Computed values

ZrPtS2Se2 (No. 6), ultrathin sheet, 1 layer / PET-OMAD-S+D3(BJ) (machine-learned potential) / formation energy -0.7 eV per atom
MnCoNi2 (Pmmm) / DFT-PBE (remark: doubtful) / formation energy 0.0 eV per atom
Ga4SbP3 (No. 215) / PBEsol+D3(BJ)-ATM / formation energy -0.2 eV per atom
AlIn3S6 (No. 146) / MACE-MPA-0 (machine-learned potential) / formation energy -0.6 eV per atom